optB86b-vdW predicts that a sheet of Sn4TeS3Se4 (space group P3m1) (1 layer) has an electron band mass of 0.32 m_e.